Computed values

HSE06 hybrid DFT run on Ga vacancy near the Al2O3/Ga-terminated GaAs(001) interface, 6.1 Å deep in GaAs, measured from interface 1 (upper cation-terminated (001) face of GaAs against Al2O3), 4 As neighbours (remark: one site in one model; a metastable level; not converged with the cell's size; a broken-symmetry spin state; this method missed its lab check; includes rebonding) finished: vertical transition level relative to the valence band maximum of GaAs, q = -1 → -2 = 0.52 eV, relaxation energy after the vertical transition from charge -1 to -2 = 0.27 eV, vertical transition level relative to the valence band maximum of GaAs, q = -2 → -1 = 0.17 eV, relaxation energy after the vertical transition from charge -2 to -1 = 0.08 eV, ΔQ between the relaxed geometries of charge states -1 and -2 = 6.8 amu^½ Å
HSE06 hybrid DFT run on As vacancy in the interfacial region between HfO2 and the Ga-terminated GaAs(001) substrate, 4.7 Å deep in GaAs, measured from interface 1 (upper cation-terminated (001) face of GaAs against HfO2), 4 Ga neighbours (remark: one site in one model; a metastable level; not converged with the cell's size; this method missed its lab check; includes rebonding) finished: vertical transition level relative to the valence band maximum of GaAs, q = 0 → -1 = 1.17 eV, relaxation energy after the vertical transition from charge 0 to -1 = 0.49 eV, vertical transition level relative to the valence band maximum of GaAs, q = -1 → 0 = 0.22 eV, relaxation energy after the vertical transition from charge -1 to 0 = 0.46 eV, ΔQ between the relaxed geometries of charge states 0 and -1 = 7.8 amu^½ Å
HSE06 hybrid DFT run on V_As near the Al0.25Ga0.75As/GaAs(001) interface, with the Al0.25Ga0.75As pseudomorphic, 9.2 Å deep in GaAs, measured from interface 1, 4-fold coordinated by Ga (remark: one site in one model; a metastable level; this method missed its lab check; includes rebonding) finished: vertical transition level relative to the valence band maximum of GaAs, q = 0 → -1 = 1.08 eV, relaxation energy after the vertical transition from charge 0 to -1 = 0.48 eV, vertical transition level relative to the valence band maximum of GaAs, q = -1 → 0 = 0.12 eV, relaxation energy after the vertical transition from charge -1 to 0 = 0.48 eV, ΔQ between the relaxed geometries of charge states 0 and -1 = 11.8 amu^½ Å